| crystal | symmetry | system | functional | remark | interstitial nickel binding energy [eV] | volume change on inserting one Ni atom [Å3] | M_tot(host cell + one Ni atom) − M_tot(host cell) [μB] |
|---|---|---|---|---|---|---|---|
| MgB9N | R-3m, No. 166 | interstitial Ni (Ni(i)) | r2SCAN meta-GGA | - | -3.08 | 7.7 | 0.00 |
| Ba4Nb2O9 | P63/m, No. 176 | interstitial Ni (Ni(i)) | r2SCAN meta-GGA | - | -2.10 | 5.8 | 0.00 |
| Nd3SbTe2 | Immm | interstitial Ni | r2SCAN+rVV10 | 4f moments left out | -0.38 | 3.7 | 0.00 |
| CdZn4Te4S | Imm2 | interstitial Ni | r2SCAN+rVV10 | - | -1.72 | 4.6 | 0.00 |